Calculated properties

A neutral Ag vacancy (next to 10 Ag and 2 Pt) in PtAg7 (Fm-3m) (32-atom cell, Pt-rich) was studied in MACE-MPA-0 (machine-learned potential), where its energy of formation equals 0.9 eV.
Within r2SCAN+rVV10, Cr2Ti6C3N5 (P1) is found to have a N(E) within ~0.4 eV of E_F of 0.248 states/eV per atom, a spin polarization ratio near the Fermi energy of -30.75 % and a maximum local spin moment of 2.216 Bohr magnetons.